Computed values

We ran r2SCAN on monoclinic Sr4P3N (Cm, No. 8) and found that its mean nearest-neighbour distance of N is 1.604 Å and its mean nearest-neighbour distance of P is 2.504 Å.
When monoclinic Ga2CaSiPN3 (Cm, No. 8) is calculated with r2SCAN, the mean nearest-neighbour distance of N is 1.757 Å and the mean nearest-neighbour distance of P is 2.190 Å.